Simulation summary

Crystal, Space group, Case, Theory, Remark, Result
4H-carborundum, -, "Ta interstitial, net spin 0 μB at charge +1 and 1 μB at charge 0", HISS, a lower electronic state was found; such values missed their lab check, "photon energy of vertical emission on electron capture at charge +1, if radiative 0.44 eV; E_abs for electron photoemission to the conduction band from q = 0 (vertical) 1.49 eV; vertical PL energy, valence band hole captured by the defect at q = 0 2.19 eV; vertical excitation energy from the VBM to the defect level, initial charge state +1 3.24 eV"
hexagonal gallium mononitride, -, "H interstitial, net spin 1 μB at charge 0 and 0 μB at charge -1", HSE06, one charge is never the lowest (negative U); such energies were too low in their lab check, "photon energy of vertical emission on electron capture at charge 0, if radiative 0.14 eV; E_abs for electron photoemission to the conduction band from q = -1 (vertical) 2.08 eV; vertical PL energy, valence band hole captured by the defect at q = -1 1.13 eV; vertical excitation energy from the VBM to the defect level, initial charge state 0 3.07 eV"
β-trisilicon tetranitride, -, "Os incorporated on the Si sublattice, net spin 1 μB at charge -1 and 0 μB at charge -2, in a metastable form at charge -2", HSE06, one charge is never the lowest (negative U); a lower electronic state was found; such energies were too low in their lab check, "photon energy of vertical emission on electron capture at charge -1, if radiative 0.44 eV; E_abs for electron photoemission to the conduction band from q = -2 (vertical) 1.97 eV; vertical PL energy, valence band hole captured by the defect at q = -2 3.80 eV; vertical excitation energy from the VBM to the defect level, initial charge state -1 5.33 eV"
diamond cubic elemental silicon, Fd-3m, "Se substitutional complexed with an O interstitial, net spin 0 μB at charge +2 and 1 μB at charge +1", DD-r²SCAN, such values missed their lab check, "photon energy of vertical emission on electron capture at charge +2, if radiative 0.59 eV; E_abs for electron photoemission to the conduction band from q = +1 (vertical) 0.68 eV; vertical PL energy, valence band hole captured by the defect at q = +1 0.47 eV; vertical excitation energy from the VBM to the defect level, initial charge state +2 0.56 eV"
monoclinic hafnium(IV) oxide, -, "S incorporated on the O sublattice, on the O site with 3 Hf neighbours at a mean 2.08 Å, net spin 1 μB at charge +1 and 0 μB at charge 0", HISS, it has rearranged away from the named sites; one charge is never the lowest (negative U); such values missed their lab check, "photon energy of vertical emission on electron capture at charge +1, if radiative 2.98 eV; E_abs for electron photoemission to the conduction band from q = 0 (vertical) 5.70 eV"
alpha-quartz silicon(IV) oxide, P3221, "B incorporated on the Si sublattice complexed with an O vacancy defect, net spin 1 μB at charge 0 and 0 μB at charge -1", HISS, the pair isn't bound at some charges; such values missed their lab check, "photon energy of vertical emission on electron capture at charge 0, if radiative 0.97 eV; E_abs for electron photoemission to the conduction band from q = -1 (vertical) 6.14 eV; vertical PL energy, valence band hole captured by the defect at q = -1 2.83 eV; vertical excitation energy from the VBM to the defect level, initial charge state 0 8.01 eV"
β-Ga2O3, C2/m, "Cr on Ga's site, on the Ga site with 6 O neighbours at a mean 2.00 Å, net spin 1 μB at charge +2 and 2 μB at charge +1, in a metastable form at charge +2", HSE06, may be a broken-symmetry spin state; such energies were too low in their lab check, "photon energy of vertical emission on electron capture at charge +2, if radiative 2.65 eV"